Computed values

We ran r2SCAN+SOC on the Mn-Ni compound MnNi₄ (Immm) and found that its magnetic anisotropy constant K is 0.26 MJ/m³, its magnetocrystalline anisotropy energy is 0.018 meV per magnetic atom, its magnetic anisotropy field H_K is 0.48 T, its magnetic hardness parameter κ is 0.42 and its upper bound on (BH)_max is 338 kJ/m³. We ran DD-RSH-CAM on a vanadium self-interstitial in orthorhombic bismuth orthovanadate (remark: further charges may be stable) and found that its transition level ε(5+/4+) measured from the VBM is 0.81 eV, its transition level ε(3+/+) measured from the VBM is 2.50 eV and its transition level ε(3+/+) measured down from the CBM is 2.01 eV.